{"compound": "F6LiMoRb2", "space_group": "No. 225", "method": "DFT-r2SCAN", "formation energy [eV/atom]": -2.96}
{"compound": "MoSnS3Se", "space_group": "C2/m", "method": "PET-OMAD-S (machine-learned potential)", "formation energy [eV/atom]": -0.45}
{"compound": "BBr2KMg2O3", "space_group": "No. 155", "method": "DFT-PBEsol", "formation energy [eV/atom]": -2.32}
{"compound": "AlMoNi6", "space_group": "No. 123", "method": "r²SCAN+rVV10", "formation energy [eV/atom]": -0.22}